{"compound": "reaction ScCp2Cl* → ScCpCl* + (Cp)* on Al/Sc-terminated Al3Sc(111) precovered with 6.9 CH3 per nm²", "system": "supercell area of 2.03 nm²", "method": "harmonic transition-state theory on RPBE//rev-vdW-DF2", "remark": "the barrier may be far too high, as the path may not begin at the reactant's lowest pose; DFT didn't follow the whole path; may be too fast, as any rise to the separated fragments isn't counted", "log10 of the probability of reaction per impinging gas molecule at 300 °C, provided the layer does not block it": -35.3}
{"compound": "the reaction CH3CH2OH* → CH3CH2O* + H* on Ir(111) precovered with 1.9 (Cp) per nm²", "system": "1.61 nm² cell", "method": "harmonic transition-state theory on optB88-vdW//rev-vdW-DF2", "remark": "the same calculation in rev-vdW-DF2 missed its lab check on clean surfaces' barriers; the layer has a lower arrangement that the search missed; any barrier to entering the layer is left out", "log10 of the probability of reaction per impinging gas molecule at 300 °C, provided the layer does not block it": -2.5}
{"compound": "reaction Ru(C2H5)Cp(CO)2* → RuCp(CO)2* + C2H5* on Ru(0001) precovered with 5.0 C2H5 per nm²", "system": "supercell area of 1.59 nm²", "method": "harmonic transition-state theory on r2SCAN+rVV10//rev-vdW-DF2", "remark": "the same calculation in rev-vdW-DF2 missed its lab check on clean surfaces' barriers; the layer rearranges into a higher form than its reference, and a lower one may exist; the search may have missed a lower arrangement of the layer; any barrier to entering the layer is left out; may be too fast, as any rise to the separated fragments isn't counted", "log10 of the probability of reaction per impinging gas molecule at 300 °C, provided the layer does not block it": -0.1}
{"compound": "the reaction SiH4* → SiH3* + H* on Si-terminated tetragonal MoSi2(112) precovered with 9.7 CO per nm²", "system": "1.24 nm² cell", "method": "harmonic transition-state theory on RPBE//rev-vdW-DF2", "remark": "the layer has a lower arrangement that the search missed; the surface itself rearranges; may include a further rebuilding of the surface", "log10 of the probability of reaction per impinging gas molecule at 300 °C, provided the layer does not block it": -30.4}
{"compound": "reaction Rh(cod)(Cp)* → Rh(Cp)* + cod* on Rh(211) precovered with 7.3 CO per nm²", "system": "1.78 nm² cell, cod: 1,5-cyclooctadiene", "method": "harmonic transition-state theory on RPBE//rev-vdW-DF2", "remark": "the barrier may be far too high, as the path may not begin at the reactant's lowest pose; DFT didn't follow the whole path; may be too fast, as any rise to the separated fragments isn't counted", "log10 of the probability of reaction per impinging gas molecule at 300 °C, provided the layer does not block it": -38.1}
{"compound": "the reaction Ru(dmbd)(CO)3* → Ru(dmbd)(CO)2* + CO* on Al-terminated RuAl(100) precovered with 22.3 Ru per nm²", "system": "1.61 nm² cell, dmbd: 2,3-dimethylbutadiene", "method": "harmonic transition-state theory on rev-vdW-DF2", "remark": "this method missed its lab check on clean surfaces' barriers; the search may have missed a lower arrangement of the layer; may be too fast, as any rise to the separated fragments isn't counted", "log10 of the reactive sticking coefficient at 300 °C": 0.0}
{"compound": "reaction MoH2(EtCp)2* → MoH2(cyclo[C(CHCH3)CHCHCHCH])(EtCp)* + H* on Mo(110) precovered with 9.1 NH per nm²", "system": "supercell area of 1.75 nm²", "method": "harmonic transition-state theory on rev-vdW-DF2", "remark": "this method missed its lab check on clean surfaces' barriers; the layer has a lower arrangement that the search missed; the layer rearranges into a higher form than its reference, and a lower one may exist; may be too fast, as any rise to the separated fragments isn't counted", "log10 of the probability of reaction per impinging gas molecule at 300 °C, provided the layer does not block it": 0.0}
{"compound": "elementary step W(CH3)6* → W(CH3)5* + CH3* on the Si-terminated tetragonal WSi2(112) slab bearing 4.8 I per nm²", "system": "supercell area of 1.24 nm²", "method": "harmonic transition-state theory on RPBE//rev-vdW-DF2", "remark": "the barrier may be too high, as the path starts above the reactants' lowest state; the surface itself rearranges; the layer rearranges into a higher form than its reference, and a lower one may exist; the path may rise further; only an estimate, as no saddle converged; may be too fast, as any rise to the separated fragments isn't counted", "log10 of the probability of reaction per impinging gas molecule at 300 °C, provided the layer does not block it": -24.0}
{"compound": "reaction IrCl(CO)3* → IrCl(CO)2* + CO* on Si-terminated IrSi(011) (axes b < a < c) precovered with 7.6 Si per nm²", "system": "supercell area of 1.57 nm²", "method": "harmonic transition-state theory on r2SCAN+rVV10//rev-vdW-DF2", "remark": "the same calculation in rev-vdW-DF2 missed its lab check on clean surfaces' barriers; only an estimate, as no saddle converged; may be too fast, as any rise to the separated fragments isn't counted", "log10 of the reactive sticking coefficient at 300 °C": 0.0}
{"compound": "the reaction Al(CH3)3* → Al(CH3)2* + CH3* on Pt(111)", "method": "harmonic transition-state theory on RPBE//rev-vdW-DF2", "remark": "a reactant or product has no intact minimum; further bonds break past the saddle", "log10 of the reactive sticking coefficient at 300 °C": 0.0}
{"compound": "reaction Cu(P(CH3)3)(acac)* → Cu(P(CH3)3)* + acac* on Al-terminated θ-CuAl2(001) precovered with 2.7 CH3CH(CH2)CH3 per nm²", "system": "1.83 nm² cell, acac: acetylacetonate", "method": "harmonic transition-state theory on RPBE//rev-vdW-DF2", "remark": "the layer rearranges into a higher form than its reference, and a lower one may exist; the search may have missed a lower arrangement of the layer; no saddle, as the path falls straight to the products; may be too fast, as any rise to the separated fragments isn't counted", "log10 of the probability of reaction per impinging gas molecule at 300 °C, provided the layer does not block it": -7.7}
{"compound": "the reaction Si3H8* → SiH3SiH2SiH2* + H* on Si-terminated NbSi2(10-12) precovered with 7.8 CH3 per nm²", "system": "1.53 nm² cell", "method": "harmonic transition-state theory on rev-vdW-DF2", "remark": "this method missed its lab check on clean surfaces' barriers; the surface itself rearranges; may include a further rebuilding of the surface; getting through the layer probably has a higher barrier", "log10 of the probability of reaction per impinging gas molecule at 300 °C, provided the layer does not block it": -1.8}
{"compound": "dissociation step Al(CH3)3(ad) → Al(CH3)2(ad) + CH3(ad) on Al/Rh-terminated RhAl(110) precovered with 15.8 × 10¹⁴ Rh atoms/cm²", "system": "supercell area of 1.01 nm²", "method": "harmonic transition-state theory on optB88-vdW//rev-vdW-DF2", "remark": "the same calculation in rev-vdW-DF2 missed its lab check on clean surfaces' barriers; only an estimate, as no saddle converged; further bonds break past the saddle", "log10 of the reactive sticking coefficient at 300 °C": 0.0}
{"compound": "the reaction Pt(CH3)3(Cp)* → Pt(CH3)3* + (Cp)* on Si-terminated PtSi(011) (axes b < a < c) precovered with 5.7 Cl per nm²", "system": "1.58 nm² cell", "method": "harmonic transition-state theory on RPBE//rev-vdW-DF2", "remark": "the surface itself rearranges; the layer rearranges into a higher form than its reference, and a lower one may exist; DFT didn't follow the whole path; may be too fast, as any rise to the separated fragments isn't counted", "log10 of the probability of reaction per impinging gas molecule at 300 °C, provided the layer does not block it": -26.3}
{"compound": "CO* → C* + O* reaction on the mixed nickel/silicon-terminated NiSi(111) carrying 8.6 CO nm⁻²", "system": "supercell area of 1.16 nm²", "method": "harmonic transition-state theory on optB88-vdW//rev-vdW-DF2", "remark": "the same calculation in rev-vdW-DF2 missed its lab check on clean surfaces' barriers; the barrier may be far too high, as the path may not begin at the reactant's lowest pose; the surface itself rearranges; the layer rearranges into a higher form than its reference, and a lower one may exist", "log10 of the probability of reaction per impinging gas molecule at 300 °C, provided the layer does not block it": -12.2}
{"compound": "reaction MoO2Cl2* → MoOCl2* + O* on Si-terminated Mo3Si(110) precovered with 7.4 CH3 per nm²", "system": "supercell area of 1.35 nm²", "method": "harmonic transition-state theory on RPBE//rev-vdW-DF2", "remark": "the layer has a lower arrangement that the search missed; the barrier may be far too high, as the path may not begin at the reactant's lowest pose; the layer rearranges into a higher form than its reference, and a lower one may exist; the barrier may be far too high, as the top wasn't joined to the reactant; no saddle, as the path falls straight to the products; may be too fast, as any rise to the separated fragments isn't counted", "log10 of the probability of reaction per impinging gas molecule at 300 °C, provided the layer does not block it": -27.7}